Calculated properties

magnesium and silicon co-doped zinc blende Al0.75Sc0.25N, 4.17 at.% Mg and 4.17 at.% Si on the cation sublattice, stress-free, one quasi-random Al32Sc12Si2Mg2N48 cell; DFT-LDA (remark: not checked against measurements); energy relative to the wurtzite-type (B4) structure: 106.5 meV per formula unit
the reaction AlH3(N(CH3)3)* → AlH2(N(CH3)3)* + H* on Al-terminated γ-TiAl(110) precovered with 6.6 I per nm², 1.37 nm² cell; r2SCAN+rVV10//rev-vdW-DF2 (remark: the same calculation in rev-vdW-DF2 missed its lab check on clean surfaces' barriers; the surface itself rearranges; the layer rearranges into a higher form than its reference, and a lower one may exist; may include a further rebuilding of the surface; no saddle was found on the path; the slab's lower magnetic state isn't used; it binds differently on the clean surface); shift in the gas-referenced energy maximum of the proposed path relative to the clean surface: 0.65 eV
thermal ALD of Ru on Ru(10-15) from Ru(acac)2(CO)2, then H2O, doses: 10 Pa for 2 s then 100 Pa for 10 s, with 5 s purges, acac: acetylacetonate; a mean-field microkinetic model on r2SCAN+rVV10//rev-vdW-DF2 (worse than guessing on published processes) (remark: this model missed its lab check; every site acts as a step edge in the model; the model has no sink for the precursor's carbon, so any that stays limits growth; no growth of Ru; that may be false, as this functional puts deposition too far uphill; not yet steady); net growth per cycle of ruthenium at a deposition temperature of 100 °C: 0.040 atoms/nm²; net growth per cycle of ruthenium at a deposition temperature of 200 °C: 0.062 atoms/nm²
aluminum nitride, Cr_{Al}, charge +1, spin 1, about C3v symmetry, nucleus: N with 1 Cr at 1.89 Å and 3 Al at 1.93 Å, 1.89 Å from the atom with the most spin; HSE06 hybrid DFT; p-projected spin magnetization within the atom's PAW sphere: -0.017 electrons
magnesia, B_{Mg}-Li_{Mg} pair, charge -1, spin 1/2, about Cs symmetry, nucleus: O with 1 B at 1.58 Å and 5 Mg at 2.08 to 2.36 Å, 1.58 Å from the atom with the most spin; r2SCAN on HSE06 geometries (remark: in a test radical the isotropic part was over 25% off the all-electron value); ¹⁷O isotropic hyperfine coupling constant: -74.1 MHz; ¹⁷O dipolar hyperfine coupling T (A∥ = a_iso + 2T): -5.50 MHz
reaction Ta(NH3)Cp(CO)* → Ta(NH3)(Cp)* + CO* on N-terminated ε-TaN(10-11); RPBE//rev-vdW-DF2 (remark: the top lies below the separated reactants or products); forward barrier E_a,fwd, referenced to the adsorbed reactant: 0.61 eV
Si (Fd-3m), interstitial Hf at the 30° Shockley partial, Burgers vector 1/6⟨112⟩, line along ⟨110⟩, glide plane (111), core structure: glide set, with its core atoms paired along the line, one defect per 15.4 Å of line; r2SCAN meta-GGA; Hf nearest-neighbour distance at the dislocation core (q = +1): 2.55 Å; Löwdin charge on Hf at the dislocation core in charge state +1: 0.33 e; Hirshfeld magnetic moment of Hf at the dislocation core in charge state +1: 0.31 Bohr magnetons; core-centre distance of the minimum-energy site, charge +1: 0.9 Å; ΔV/V (Voronoi) of its most favorable site in the clean core (q = +1): 4.4 %
hydroxylated monoclinic HfO2(-111), with 2.3 terminal OH and 2.3 bridging OH per nm², reaction O-H* + O-GaMe2* → (O)2GaMe* + CH4 (later ligand exchange; following O-H* + GaMe3 → O-GaMe2* + CH4; the grafted Ga is bonded to one O and one OH of the surface), 1.31 nm² cell; rev-vdW-DF2//r2SCAN+rVV10 (remark: r2SCAN+rVV10 missed its lab check on barriers); activation energy: 1.55 eV; back-reaction barrier from the surface-bound products: 1.29 eV
gaseous GeH2, name: germylene; binary-encounter-Bethe (BEB) theory on G0W0 levels//ωB97X-D3(BJ) (remark: not checked against measurements); electron-impact ionization rate constant (Maxwellian EEDF, T_e = 2 eV): 3.1e-16 m³/s; electron-impact ionization rate constant (Maxwellian EEDF, T_e = 3 eV): 2.2e-15 m³/s; electron-impact ionization rate constant (Maxwellian EEDF, T_e = 5 eV): 1.2e-14 m³/s; electron-impact ionization rate constant (Maxwellian EEDF, T_e = 10 eV): 4.8e-14 m³/s
gallium(III) arsenide, Ta_{i}, charge +2, spin 3/2, about Td symmetry, nucleus: Ga with 4 As at 2.44 to 2.47 Å, 6.22 Å from the atom with the most spin, mean of 12 alike; PBEsol on HSE06 geometries; Voronoi spin population of the atom: 0.003 electrons
corundum (aluminum oxide), Mn_{Al}, charge 0, spin 2, about C1 symmetry, nucleus: Al with 6 O at 1.85 to 1.97 Å, 2.81 Å from the atom with the most spin; HSE06 hybrid DFT (remark: the sign means little, as η is near 1); quadrupole coupling constant C_Q(²⁷Al): 1.82 MHz; electric field gradient asymmetry parameter: 0.93
rhodium metal (No. 225), iridium atoms randomly occupying rhodium lattice sites, 5.8 per 100 lattice sites; r2SCAN on PBEsol geometries; electronic density of states at the Fermi energy, N(E_F): 1.1 states/(eV atom)
gaseous SO(OH)2, name: sulfurous acid; G0W0@ωB97X-D3(BJ)//ωB97X-D3(BJ); binding energy of occupied level 7 counted down from the HOMO, degenerate levels counted once: 17.0 eV; binding energy of occupied level 8 counted down from the HOMO, degenerate levels counted once: 17.7 eV; binding energy of occupied level 9 counted down from the HOMO, degenerate levels counted once: 19.5 eV
clean Al(111), surface Al atom (bonded to 9 Al, and to N of the adsorbate; 0.2 Å above the adsorbate-free surface's top heavy atom; one of 2 alike) beside the adsorbed product of the step N2H4 → NH2* + NH2* (N2H4 dissociates at its N-N bond), coverage 0.91 per nm²; r2SCAN ΔSCF on r2SCAN+rVV10 geometries (remark: its lab check passed, but had no case like this; the product may have lower forms); E_B(Al 2p3/2) (E_F = 0, calibrated to one experimental line): 73.06 eV; ΔE_B(Al 2p3/2) relative to the substrate line: 0.41 eV; initial-state term of ΔE_B(Al 2p3/2) relative to the substrate line: 0.38 eV; Al 2p3/2 core-level shift from the substrate line (final-state part only): 0.03 eV
fourth intermediate in the aqueous cleavage of the Si-O bond of SiF3-OAl(OH)3⁻ (a cluster model of a silicate of Al) by OH⁻, 3 further explicit waters, etchant at 1 mol/L, associative path; at this point: adduct; ωB97M-V/SMD//B3LYP-D4 (remark: continuum solvation is poor at so high a charge); Wiberg index of the scissile Si–O bond to the leaving group: 0.51; IAO partial charge of the central Si: 1.94 e; net atomic charge of the leaving O from IAO population analysis: -0.85 e
β-Si3N4(10-10) bearing 4.5 NH2 and 4.5 NH per nm², following the adsorption of 3.0 HCl per nm², reaction HCl(g) → HCl(surface, split or whole), 1.32 nm² cell; rev-vdW-DF2//r2SCAN+rVV10 (remark: not checked against measurements); mean differential reaction energy over the range from zero to this coverage: -1.26 eV; avg. reaction energy, initial coverage 1.5 nm⁻², final coverage as stated: -1.15 eV